Simulation summary

ωB97X-D3(BJ) run on gaseous BBr3(CO)⁻, doublet, anion of: tribromo(carbonyl)boron finished: highest bromine atomic spin population (Hirshfeld) = 0.05, sum of Hirshfeld spin populations on C and O of the carbonyl ligand = 0.81
ωB97X-D3(BJ) run on gaseous AlBr3(py)⁺, doublet, cation of: tribromo(pyridine)aluminium finished: highest bromine atomic spin population (Hirshfeld) = 0.49, Hirshfeld spin population on the pyridine ligand = 0.00
ωB97X-D3(BJ) run on gaseous [(ZnBr2)2]⁺, doublet, cation of: zinc dibromide dimer finished: highest bromine atomic spin population (Hirshfeld) = 0.57
ωB97X-D3(BJ) run on gaseous AlBr3(CO)⁻, doublet, anion of: tribromo(carbonyl)aluminium finished: highest bromine atomic spin population (Hirshfeld) = 0.04, sum of Hirshfeld spin populations on C and O of the carbonyl ligand = 0.80
ωB97X-D3(BJ) run on gaseous GeBr3I⁺, doublet, cation of: tribromoiodogermane finished: highest bromine atomic spin population (Hirshfeld) = 0.32, Hirshfeld spin density on I = 0.68
ωB97X-D3(BJ) run on gaseous AlBr3(NHMe2)⁻, doublet, anion of: tribromo(dimethylamine)aluminium finished: highest bromine atomic spin population (Hirshfeld) = 0.14, Hirshfeld spin population on the dimethylamine ligand = 0.03